Relaxed structures from a DFT study of GeH4 adsorbed on bare Ti(0001)

They can include metastable forms and reference structures, such as a clean host or a free molecule. Learned potentials proposed many of the starting structures, and made any amorphous part.

A slab (GeH4Ti64, net moment 6.8 μB), relaxed in r2SCAN+rVV10 with the first 32 atoms held:
69
Lattice="11.7103 0 0 -5.8552 10.1414 0 0 0 24" pbc="T T F"
Ti 0 1.69 5
Ti 2.928 1.69 5
Ti 5.855 1.69 5
Ti 8.783 1.69 5
Ti -1.464 4.226 5
Ti 1.464 4.226 5
Ti 4.391 4.226 5
Ti 7.319 4.226 5
Ti -2.928 6.761 5
Ti 0 6.761 5
Ti 2.928 6.761 5
Ti 5.855 6.761 5
Ti -4.391 9.296 5
Ti -1.464 9.296 5
Ti 1.464 9.296 5
Ti 4.391 9.296 5
Ti 1.464 0.845 7.313
Ti 4.391 0.845 7.313
Ti 7.319 0.845 7.313
Ti 10.246 0.845 7.313
Ti 0 3.381 7.313
Ti 2.928 3.381 7.313
Ti 5.855 3.381 7.313
Ti 8.783 3.381 7.313
Ti -1.464 5.916 7.313
Ti 1.464 5.916 7.313
Ti 4.391 5.916 7.313
Ti 7.319 5.916 7.313
Ti -2.928 8.451 7.313
Ti 0 8.451 7.313
Ti 2.928 8.451 7.313
Ti 5.855 8.451 7.313
Ti 2.923 1.694 9.661
Ti -1.479 9.269 9.747
Ti 1.435 9.318 9.745
Ti -0.013 1.726 9.764
Ti 5.883 1.72 9.759
Ti 8.803 1.653 9.771
Ti -1.457 4.228 9.784
Ti 1.44 4.229 9.765
Ti 4.441 4.215 9.77
Ti 7.309 4.209 9.782
Ti 2.916 6.709 9.768
Ti -2.901 6.764 9.785
Ti 0.034 6.756 9.786
Ti 5.825 6.785 9.775
Ti -4.37 9.257 9.777
Ti 4.436 9.316 9.773
Ti 1.451 0.838 11.921
Ti 4.388 0.847 11.884
Ti 2.931 3.397 11.921
Ti 8.786 3.362 11.949
Ti 7.312 5.929 11.937
Ti 2.924 8.445 11.894
Ti 7.325 0.846 11.964
Ti 10.29 0.837 12.012
Ti 0.01 3.403 12.033
Ti 5.841 3.359 12.045
Ti -1.427 5.905 12.001
Ti 4.364 5.896 11.994
Ti -2.91 8.465 12.027
Ti -0.001 8.454 11.951
Ti 5.86 8.48 12.017
Ti 1.468 5.879 12.051
H 0.052 0.027 13.035
H 2.939 5.019 13.031
H -0.006 5.072 13.081
Ge 2.974 1.669 13.85
H 2.949 1.688 15.382

A slab (GeH4Ti64, net moment 6.2 μB), relaxed in r2SCAN+rVV10 with the first 32 atoms held:
69
Lattice="11.7103 0 0 -5.8552 10.1414 0 0 0 24" pbc="T T F"
Ti 0 1.69 5
Ti 2.928 1.69 5
Ti 5.855 1.69 5
Ti 8.783 1.69 5
Ti -1.464 4.226 5
Ti 1.464 4.226 5
Ti 4.391 4.226 5
Ti 7.319 4.226 5
Ti -2.928 6.761 5
Ti 0 6.761 5
Ti 2.928 6.761 5
Ti 5.855 6.761 5
Ti -4.391 9.296 5
Ti -1.464 9.296 5
Ti 1.464 9.296 5
Ti 4.391 9.296 5
Ti 1.464 0.845 7.313
Ti 4.391 0.845 7.313
Ti 7.319 0.845 7.313
Ti 10.246 0.845 7.313
Ti 0 3.381 7.313
Ti 2.928 3.381 7.313
Ti 5.855 3.381 7.313
Ti 8.783 3.381 7.313
Ti -1.464 5.916 7.313
Ti 1.464 5.916 7.313
Ti 4.391 5.916 7.313
Ti 7.319 5.916 7.313
Ti -2.928 8.451 7.313
Ti 0 8.451 7.313
Ti 2.928 8.451 7.313
Ti 5.855 8.451 7.313
Ti 2.87 1.727 9.669
Ti 5.966 1.743 9.697
Ti 1.445 4.257 9.707
Ti -1.452 9.159 9.687
Ti 0.036 1.677 9.817
Ti 8.837 1.651 9.799
Ti -1.488 4.213 9.759
Ti 4.405 4.173 9.79
Ti 7.28 4.232 9.827
Ti 0.036 6.747 9.78
Ti 2.909 6.735 9.773
Ti -2.987 6.767 9.77
Ti 5.845 6.796 9.768
Ti -4.323 9.341 9.807
Ti 1.407 9.322 9.767
Ti 4.407 9.32 9.776
Ti 4.451 0.791 11.683
Ti -1.509 5.936 11.922
Ti 4.412 5.902 11.949
Ti 2.926 8.468 11.917
Ti 7.321 0.844 11.991
Ti 8.782 3.333 12.001
Ti -0.014 3.424 11.994
Ti 2.813 3.382 11.97
Ti 1.461 5.863 12.011
Ti 7.277 5.916 11.987
Ti 0.025 8.439 11.99
Ti -2.878 8.471 12.026
Ti 5.894 8.52 11.992
Ti 1.559 0.865 12.089
Ti 10.32 0.874 12.066
Ti 5.752 3.287 12.092
H 0.058 0.017 13.082
H -1.447 2.575 13.065
H 1.428 4.222 13.058
Ge 3.716 1.587 13.824
H 3.566 1.778 15.337

A slab (GeH4Ti64, net moment 4 μB), relaxed in r2SCAN+rVV10 with the first 32 atoms held:
69
Lattice="11.7103 0 0 -5.8552 10.1414 0 0 0 24" pbc="T T F"
Ti 0 1.69 5
Ti 2.928 1.69 5
Ti 5.855 1.69 5
Ti 8.783 1.69 5
Ti -1.464 4.226 5
Ti 1.464 4.226 5
Ti 4.391 4.226 5
Ti 7.319 4.226 5
Ti -2.928 6.761 5
Ti 0 6.761 5
Ti 2.928 6.761 5
Ti 5.855 6.761 5
Ti -4.391 9.296 5
Ti -1.464 9.296 5
Ti 1.464 9.296 5
Ti 4.391 9.296 5
Ti 1.464 0.845 7.313
Ti 4.391 0.845 7.313
Ti 7.319 0.845 7.313
Ti 10.246 0.845 7.313
Ti 0 3.381 7.313
Ti 2.928 3.381 7.313
Ti 5.855 3.381 7.313
Ti 8.783 3.381 7.313
Ti -1.464 5.916 7.313
Ti 1.464 5.916 7.313
Ti 4.391 5.916 7.313
Ti 7.319 5.916 7.313
Ti -2.928 8.451 7.313
Ti 0 8.451 7.313
Ti 2.928 8.451 7.313
Ti 5.855 8.451 7.313
Ti 2.925 1.587 9.713
Ti 8.774 1.681 9.738
Ti 1.393 4.287 9.693
Ti 4.465 4.255 9.703
Ti 4.388 9.264 9.745
Ti 0.108 1.744 9.812
Ti 5.817 1.71 9.773
Ti -1.447 4.164 9.764
Ti 7.329 4.21 9.794
Ti -2.947 6.743 9.759
Ti 2.925 6.718 9.761
Ti 0.017 6.781 9.787
Ti 5.87 6.79 9.779
Ti -1.425 9.285 9.777
Ti 1.456 9.29 9.77
Ti -4.439 9.357 9.789
Ti 2.868 3.349 11.74
Ti 10.3 0.837 11.912
Ti 7.305 0.854 11.941
Ti -1.473 5.897 11.932
Ti -2.946 8.449 11.924
Ti 2.918 8.424 11.943
Ti 4.351 0.87 11.995
Ti 5.817 3.372 11.986
Ti 8.801 3.357 11.964
Ti 1.491 5.875 12.005
Ti 4.384 5.895 11.954
Ti 7.294 5.902 11.981
Ti 0.01 8.455 12
Ti 5.846 8.478 11.997
Ti 0.033 3.451 12.115
Ti 1.488 0.824 12.227
H 5.775 10.098 13.047
Ge 1.74 2.801 14.004
H 0.089 3.166 14.048
H 1.506 1.126 14.125
H 2.092 3.051 15.469

A slab (GeH4Ti64, net moment 5.9 μB), relaxed in r2SCAN+rVV10 with the first 32 atoms held:
69
Lattice="11.7103 0 0 -5.8552 10.1414 0 0 0 24" pbc="T T F"
Ti 0 1.69 5
Ti 2.928 1.69 5
Ti 5.855 1.69 5
Ti 8.783 1.69 5
Ti -1.464 4.226 5
Ti 1.464 4.226 5
Ti 4.391 4.226 5
Ti 7.319 4.226 5
Ti -2.928 6.761 5
Ti 0 6.761 5
Ti 2.928 6.761 5
Ti 5.855 6.761 5
Ti -4.391 9.296 5
Ti -1.464 9.296 5
Ti 1.464 9.296 5
Ti 4.391 9.296 5
Ti 1.464 0.845 7.313
Ti 4.391 0.845 7.313
Ti 7.319 0.845 7.313
Ti 10.246 0.845 7.313
Ti 0 3.381 7.313
Ti 2.928 3.381 7.313
Ti 5.855 3.381 7.313
Ti 8.783 3.381 7.313
Ti -1.464 5.916 7.313
Ti 1.464 5.916 7.313
Ti 4.391 5.916 7.313
Ti 7.319 5.916 7.313
Ti -2.928 8.451 7.313
Ti 0 8.451 7.313
Ti 2.928 8.451 7.313
Ti 5.855 8.451 7.313
Ti -0.013 1.618 9.691
Ti 1.456 4.201 9.703
Ti -0.072 6.805 9.719
Ti 3.032 6.822 9.691
Ti 2.892 1.749 9.836
Ti 5.83 1.683 9.776
Ti 8.824 1.681 9.778
Ti -1.472 4.249 9.772
Ti 4.311 4.236 9.815
Ti 7.283 4.181 9.774
Ti -2.891 6.735 9.829
Ti 5.891 6.701 9.754
Ti 1.486 9.234 9.775
Ti -4.346 9.271 9.755
Ti 4.396 9.309 9.767
Ti -1.46 9.363 9.792
Ti 1.531 6.045 11.757
Ti 7.297 0.843 11.922
Ti 0.015 3.215 11.915
Ti 5.885 8.395 11.909
Ti 1.424 0.783 12
Ti 10.278 0.836 12.001
Ti 5.763 3.375 11.999
Ti 8.767 3.388 11.965
Ti 7.365 5.872 11.978
Ti 4.396 5.953 11.986
Ti -2.871 8.472 12.01
Ti -0.014 8.472 11.979
Ti 2.945 8.48 11.985
Ti 4.313 0.909 12.056
Ti 2.821 3.475 12.129
Ti -1.305 5.841 12.088
H -0.004 1.632 13.04
H 4.33 2.582 13.087
H -2.966 10.135 13.069
Ge 0.855 4.807 13.784
H 0.803 4.747 15.315

A slab (GeH4Ti64, net moment 6.4 μB), relaxed in r2SCAN+rVV10 with the first 32 atoms held:
69
Lattice="11.7103 0 0 -5.8552 10.1414 0 0 0 24" pbc="T T F"
Ti 0 1.69 5
Ti 2.928 1.69 5
Ti 5.855 1.69 5
Ti 8.783 1.69 5
Ti -1.464 4.226 5
Ti 1.464 4.226 5
Ti 4.391 4.226 5
Ti 7.319 4.226 5
Ti -2.928 6.761 5
Ti 0 6.761 5
Ti 2.928 6.761 5
Ti 5.855 6.761 5
Ti -4.391 9.296 5
Ti -1.464 9.296 5
Ti 1.464 9.296 5
Ti 4.391 9.296 5
Ti 1.464 0.845 7.313
Ti 4.391 0.845 7.313
Ti 7.319 0.845 7.313
Ti 10.246 0.845 7.313
Ti 0 3.381 7.313
Ti 2.928 3.381 7.313
Ti 5.855 3.381 7.313
Ti 8.783 3.381 7.313
Ti -1.464 5.916 7.313
Ti 1.464 5.916 7.313
Ti 4.391 5.916 7.313
Ti 7.319 5.916 7.313
Ti -2.928 8.451 7.313
Ti 0 8.451 7.313
Ti 2.928 8.451 7.313
Ti 5.855 8.451 7.313
Ti 0 1.702 9.74
Ti 2.971 1.715 9.707
Ti 8.732 1.72 9.694
Ti -1.452 4.203 9.749
Ti 5.853 6.704 9.744
Ti -4.37 9.288 9.736
Ti 4.387 9.293 9.726
Ti 5.854 1.653 9.764
Ti 1.452 4.197 9.812
Ti 4.351 4.24 9.768
Ti 7.358 4.236 9.759
Ti -2.931 6.773 9.806
Ti -0.005 6.763 9.775
Ti 2.944 6.79 9.799
Ti -1.483 9.302 9.81
Ti 1.497 9.307 9.823
Ti 1.519 0.88 11.932
Ti 10.158 0.882 11.914
Ti 5.863 3.388 11.905
Ti 5.86 8.419 11.903
Ti 4.361 0.873 12.003
Ti 7.342 0.897 12.005
Ti 2.919 3.325 12.009
Ti 8.824 3.362 12.009
Ti -1.462 5.859 11.994
Ti 1.479 5.92 11.964
Ti 4.385 5.905 11.981
Ti 7.311 5.911 11.975
Ti -2.965 8.459 12.037
Ti -0.001 8.464 11.977
Ti 2.998 8.479 12.049
Ti -0.052 3.345 12.058
H 8.799 1.702 13.038
H 2.905 1.669 13.052
H -1.489 4.219 13.082
Ge 5.808 10.137 13.815
H 11.651 0.017 15.346

A slab (GeH4Ti64, net moment 6.8 μB), relaxed in r2SCAN+rVV10 with the first 32 atoms held:
69
Lattice="11.7103 0 0 -5.8552 10.1414 0 0 0 24" pbc="T T F"
Ti 0 1.69 5
Ti 2.928 1.69 5
Ti 5.855 1.69 5
Ti 8.783 1.69 5
Ti -1.464 4.226 5
Ti 1.464 4.226 5
Ti 4.391 4.226 5
Ti 7.319 4.226 5
Ti -2.928 6.761 5
Ti 0 6.761 5
Ti 2.928 6.761 5
Ti 5.855 6.761 5
Ti -4.391 9.296 5
Ti -1.464 9.296 5
Ti 1.464 9.296 5
Ti 4.391 9.296 5
Ti 1.464 0.845 7.313
Ti 4.391 0.845 7.313
Ti 7.319 0.845 7.313
Ti 10.246 0.845 7.313
Ti 0 3.381 7.313
Ti 2.928 3.381 7.313
Ti 5.855 3.381 7.313
Ti 8.783 3.381 7.313
Ti -1.464 5.916 7.313
Ti 1.464 5.916 7.313
Ti 4.391 5.916 7.313
Ti 7.319 5.916 7.313
Ti -2.928 8.451 7.313
Ti 0 8.451 7.313
Ti 2.928 8.451 7.313
Ti 5.855 8.451 7.313
Ti 2.922 1.694 9.662
Ti -1.477 9.267 9.746
Ti 1.436 9.317 9.746
Ti -0.011 1.724 9.765
Ti 5.885 1.72 9.758
Ti 8.804 1.653 9.771
Ti -1.456 4.226 9.785
Ti 1.441 4.229 9.765
Ti 4.443 4.214 9.77
Ti 7.31 4.209 9.783
Ti 2.917 6.711 9.768
Ti -2.9 6.762 9.785
Ti 0.035 6.755 9.785
Ti 5.827 6.784 9.775
Ti -4.369 9.257 9.778
Ti 4.435 9.314 9.773
Ti 1.454 0.838 11.924
Ti 4.391 0.846 11.883
Ti 2.933 3.399 11.922
Ti 8.786 3.361 11.95
Ti 7.313 5.928 11.937
Ti 2.925 8.445 11.896
Ti 7.327 0.845 11.964
Ti 10.291 0.837 12.011
Ti 0.013 3.403 12.035
Ti 5.841 3.358 12.046
Ti -1.426 5.905 12.001
Ti 4.365 5.896 11.994
Ti -2.907 8.464 12.027
Ti 0.001 8.454 11.951
Ti 5.861 8.48 12.017
Ti 1.469 5.88 12.05
H 0.051 0.026 13.035
H 2.939 5.021 13.03
H -0.005 5.073 13.081
Ge 2.986 1.669 13.85
H 2.961 1.687 15.382

A slab (GeH4Ti64, net moment 4.8 μB), relaxed in r2SCAN+rVV10 with the first 32 atoms held:
69
Lattice="11.7103 0 0 -5.8552 10.1414 0 0 0 24" pbc="T T F"
Ti 0 1.69 5
Ti 2.928 1.69 5
Ti 5.855 1.69 5
Ti 8.783 1.69 5
Ti -1.464 4.226 5
Ti 1.464 4.226 5
Ti 4.391 4.226 5
Ti 7.319 4.226 5
Ti -2.928 6.761 5
Ti 0 6.761 5
Ti 2.928 6.761 5
Ti 5.855 6.761 5
Ti -4.391 9.296 5
Ti -1.464 9.296 5
Ti 1.464 9.296 5
Ti 4.391 9.296 5
Ti 1.464 0.845 7.313
Ti 4.391 0.845 7.313
Ti 7.319 0.845 7.313
Ti 10.246 0.845 7.313
Ti 0 3.381 7.313
Ti 2.928 3.381 7.313
Ti 5.855 3.381 7.313
Ti 8.783 3.381 7.313
Ti -1.464 5.916 7.313
Ti 1.464 5.916 7.313
Ti 4.391 5.916 7.313
Ti 7.319 5.916 7.313
Ti -2.928 8.451 7.313
Ti 0 8.451 7.313
Ti 2.928 8.451 7.313
Ti 5.855 8.451 7.313
Ti 0.082 1.759 9.726
Ti 8.662 1.755 9.7
Ti 4.344 4.216 9.746
Ti 5.875 6.673 9.736
Ti 4.406 9.266 9.696
Ti 5.816 1.621 9.766
Ti 2.92 1.678 9.8
Ti -1.475 4.151 9.787
Ti 7.328 4.241 9.76
Ti 1.456 4.288 9.778
Ti -2.951 6.771 9.785
Ti 0.036 6.756 9.751
Ti 2.961 6.828 9.812
Ti -1.442 9.245 9.79
Ti -4.3 9.289 9.764
Ti 1.564 9.313 9.812
H 11.7 0.003 10.829
Ti 10.132 0.996 11.762
Ti 5.828 3.348 11.899
Ti -1.424 5.916 11.917
Ti 5.911 8.312 11.906
Ti 4.318 0.788 12.01
Ti 7.284 0.874 12.003
Ti 0.029 3.392 11.995
Ti 2.886 3.355 11.968
Ti 8.751 3.404 11.998
Ti 4.407 5.867 11.962
Ti 7.346 5.901 12.013
Ti 1.512 5.966 11.987
Ti 0.066 8.457 11.952
Ti 1.381 0.77 12.098
Ti -2.923 8.435 12.058
Ti 3.068 8.541 12.106
H 7.313 7.557 13.039
H -2.953 10.116 13.087
Ge 4.91 9.818 13.763
H 5.052 9.801 15.289

A slab (GeH4Ti64, net moment 10.2 μB), relaxed in rev-vdW-DF2 with the first 32 atoms held:
69
Lattice="11.6682 0 0 -5.8341 10.1049 0 0 0 23.9136" pbc="T T F"
Ti 0 1.684 4.982
Ti 2.917 1.684 4.982
Ti 5.834 1.684 4.982
Ti 8.751 1.684 4.982
Ti -1.459 4.211 4.982
Ti 1.459 4.211 4.982
Ti 4.375 4.211 4.982
Ti 7.293 4.211 4.982
Ti -2.917 6.737 4.982
Ti 0 6.737 4.982
Ti 2.917 6.737 4.982
Ti 5.834 6.737 4.982
Ti -4.375 9.262 4.982
Ti -1.459 9.262 4.982
Ti 1.459 9.262 4.982
Ti 4.375 9.262 4.982
Ti 1.459 0.842 7.287
Ti 4.375 0.842 7.287
Ti 7.293 0.842 7.287
Ti 10.209 0.842 7.287
Ti 0 3.369 7.287
Ti 2.918 3.369 7.287
Ti 5.834 3.369 7.287
Ti 8.751 3.369 7.287
Ti -1.459 5.895 7.287
Ti 1.459 5.895 7.287
Ti 4.375 5.895 7.287
Ti 7.293 5.895 7.287
Ti -2.917 8.421 7.287
Ti 0 8.421 7.287
Ti 2.918 8.421 7.287
Ti 5.834 8.421 7.287
Ti 2.873 1.71 9.602
Ti 5.923 1.745 9.643
Ti -1.479 9.181 9.629
Ti 8.764 1.621 9.668
Ti -0.028 1.713 9.673
Ti -1.462 4.216 9.684
Ti 1.422 4.223 9.7
Ti 4.42 4.162 9.699
Ti 7.25 4.245 9.679
Ti 0.053 6.747 9.691
Ti 2.896 6.659 9.68
Ti -2.94 6.763 9.667
Ti 5.792 6.775 9.653
Ti -4.324 9.241 9.696
Ti 1.398 9.317 9.677
Ti 4.452 9.297 9.685
Ti 4.415 0.834 11.694
Ti 2.923 8.409 11.737
Ti 8.72 3.33 11.789
Ti -1.429 5.913 11.829
Ti 7.289 5.92 11.817
Ti 1.427 0.837 11.856
Ti 7.314 0.849 11.899
Ti 10.226 0.832 11.895
Ti 5.856 3.318 11.919
Ti -0.025 3.388 11.905
Ti 2.919 3.388 11.869
Ti 1.464 5.875 11.939
Ti 4.372 5.885 11.857
Ti -2.862 8.432 11.91
Ti 0.012 8.427 11.855
Ti 5.859 8.428 11.883
H 0.02 0.001 12.944
H 2.945 5.04 12.945
H -0.037 5.066 12.953
Ge 3.096 1.564 13.743
H 3.133 1.539 15.293

A slab (GeH4Ti64, net moment 3.3 μB), relaxed in vdW-DF2 with the first 32 atoms held:
69
Lattice="11.8977 0 0 -5.9488 10.3037 0 0 0 24.384" pbc="T T F"
Ti 0 1.717 5.08
Ti 2.975 1.717 5.08
Ti 5.949 1.717 5.08
Ti 8.924 1.717 5.08
Ti -1.487 4.294 5.08
Ti 1.487 4.294 5.08
Ti 4.461 4.294 5.08
Ti 7.436 4.294 5.08
Ti -2.975 6.869 5.08
Ti 0 6.869 5.08
Ti 2.975 6.869 5.08
Ti 5.949 6.869 5.08
Ti -4.461 9.445 5.08
Ti -1.487 9.445 5.08
Ti 1.487 9.445 5.08
Ti 4.461 9.445 5.08
Ti 1.487 0.859 7.43
Ti 4.461 0.859 7.43
Ti 7.436 0.859 7.43
Ti 10.41 0.859 7.43
Ti 0 3.435 7.43
Ti 2.975 3.435 7.43
Ti 5.949 3.435 7.43
Ti 8.924 3.435 7.43
Ti -1.487 6.011 7.43
Ti 1.487 6.011 7.43
Ti 4.461 6.011 7.43
Ti 7.436 6.011 7.43
Ti -2.975 8.586 7.43
Ti 0 8.586 7.43
Ti 2.975 8.586 7.43
Ti 5.949 8.586 7.43
Ti 2.946 1.733 9.815
Ti 5.99 1.762 9.845
Ti -2.975 6.889 9.843
Ti 5.906 6.909 9.847
Ti -1.513 9.405 9.833
Ti -0.024 1.74 9.86
Ti 8.93 1.676 9.854
Ti -1.497 4.302 9.871
Ti 1.456 4.302 9.892
Ti 4.503 4.274 9.886
Ti 7.405 4.306 9.855
Ti 2.948 6.806 9.866
Ti 0.032 6.872 9.88
Ti -4.433 9.421 9.887
Ti 1.439 9.492 9.858
Ti 4.518 9.476 9.879
Ti 4.491 0.848 12.003
Ti 8.896 3.402 12.033
Ti 7.429 6.036 12.026
Ti 2.964 8.577 11.983
Ti 1.447 0.853 12.102
Ti 7.454 0.868 12.101
Ti 10.42 0.86 12.118
Ti 5.979 3.407 12.123
Ti -0.031 3.454 12.123
Ti 2.988 3.466 12.11
Ti -1.466 6.024 12.073
Ti 4.444 6.026 12.096
Ti -2.937 8.568 12.113
Ti 0.012 8.594 12.067
Ti 5.953 8.594 12.121
Ti 1.487 5.997 12.162
H 11.891 0.001 13.166
H -0.03 5.158 13.174
H 2.99 5.159 13.168
Ge 3.073 1.653 14.05
H 3.094 1.647 15.61

A slab (GeH4Ti64, net moment 6.5 μB), relaxed in RPBE with the first 32 atoms held:
69
Lattice="11.8731 0 0 -5.9366 10.2824 0 0 0 24.3336" pbc="T T F"
Ti 0 1.714 5.069
Ti 2.969 1.714 5.069
Ti 5.936 1.714 5.069
Ti 8.905 1.714 5.069
Ti -1.484 4.285 5.069
Ti 1.484 4.285 5.069
Ti 4.452 4.285 5.069
Ti 7.421 4.285 5.069
Ti -2.969 6.855 5.069
Ti 0 6.855 5.069
Ti 2.969 6.855 5.069
Ti 5.936 6.855 5.069
Ti -4.452 9.425 5.069
Ti -1.484 9.425 5.069
Ti 1.484 9.425 5.069
Ti 4.452 9.425 5.069
Ti 1.484 0.857 7.415
Ti 4.452 0.857 7.415
Ti 7.421 0.857 7.415
Ti 10.388 0.857 7.415
Ti 0 3.428 7.415
Ti 2.969 3.428 7.415
Ti 5.936 3.428 7.415
Ti 8.905 3.428 7.415
Ti -1.484 5.998 7.415
Ti 1.484 5.998 7.415
Ti 4.452 5.998 7.415
Ti 7.421 5.998 7.415
Ti -2.969 8.569 7.415
Ti 0 8.569 7.415
Ti 2.969 8.569 7.415
Ti 5.936 8.569 7.415
Ti 2.954 1.721 9.781
Ti 5.973 1.752 9.844
Ti -1.505 9.392 9.832
Ti 1.445 9.457 9.837
Ti 8.926 1.67 9.86
Ti -0.019 1.751 9.856
Ti -1.477 4.291 9.864
Ti 1.457 4.288 9.862
Ti 4.502 4.268 9.861
Ti 7.397 4.272 9.864
Ti 2.951 6.787 9.859
Ti -2.944 6.868 9.866
Ti 0.039 6.851 9.876
Ti 5.898 6.888 9.861
Ti -4.427 9.384 9.865
Ti 4.513 9.453 9.861
Ti 4.465 0.858 11.995
Ti 8.902 3.411 12.032
Ti 7.418 6.011 12.029
Ti 0.009 8.575 12.048
Ti 2.967 8.562 11.977
Ti 1.459 0.845 12.051
Ti 10.426 0.842 12.111
Ti 7.432 0.854 12.064
Ti 5.937 3.407 12.127
Ti -0.006 3.458 12.124
Ti 2.975 3.454 12.059
Ti -1.447 5.991 12.088
Ti 4.427 5.982 12.089
Ti -2.946 8.575 12.113
Ti 5.942 8.595 12.113
Ti 1.49 5.964 12.152
H 0.031 0.015 13.155
H -0.012 5.145 13.183
H 2.982 5.114 13.153
Ge 3.026 1.677 13.995
H 3.029 1.672 15.551
